r²SCAN run on triclinic Ga3Cu3S2O4 (space group P-1) (remark: doubtful: it includes the strain energy of another functional's geometry) finished: mixing energy relative to CuGaO2 and CuGaS2 in the R-3m structure = 81.38 meV/atom